{"compound": "Y3ZnGa2", "space_group": "P-3m1", "system": "(10-10) surface, 12.9 Å film", "method": "PBEsol", "mean density of states in a window of roughly ±0.2 eV centred on EF [states/eV per atom]": 0.725}
{"compound": "ordered Cd₀.₇₅Zn₀.₂₅S₀.₇₅Se₀.₂₅", "space_group": "Amm2", "system": "neutral sulfur-on-selenium antisite (S_{Se}), 32-site supercell, all Δμ = 0 relative to the elemental phases", "method": "PBEsol", "formation energy [eV]": -0.32}